compound  symmetry  case  theory  remark  result
C-type yttrium sesquioxide  -  Li atom occupying an Y lattice site, site 8a: 0 0 0  DD-RSH-CAM  -  zero-phonon line energy E_ZPL for capture of an electron by the defect with charge -1 4.40 eV; relaxation energy E_rel (electron capture, initial charge -1) 1.40 eV; mean energy of the phonons coupled to electron capture by a center of charge -1 50 meV; lower bound to the Huang-Rhys S factor for electron capture at a centre in charge state -1 28.2; classical NMP barrier (e⁻ capture, initial charge state -1) 1.61 eV; photoluminescence peak energy for radiative recombination of a conduction-band electron with the defect in charge state -1 3.00 eV
HfZrO₄ (hafnium zirconate)  Pc, no. 7  W atom occupying a Hf lattice site complexed with a Mg atom occupying a Hf lattice site, alloy in an ordered configuration  r2SCAN meta-GGA  the host may rearrange around Mg_Hf–W_Hf(+3); the host may rearrange around Mg_Hf–W_Hf(+2)  triple donor level (3+/2+) above Ev -0.07 eV
IrSbS  Pbca, no. 61  vacant Sb site  r2SCAN with HSE06 band edges  further charges may be stable  number of unpaired electrons (q = +2) 1; number of unpaired electrons (q = +1) 2; number of unpaired electrons (q = 0) 1; number of unpaired electrons (q = -1) 0.00
monoclinic hafnium(IV) oxide  P2₁/c, no. 14  Li interstitial complexed with a vacant Hf site  r2SCAN meta-GGA  the atom fills the vacancy  transition level (1-/3-) above Ev 0.85 eV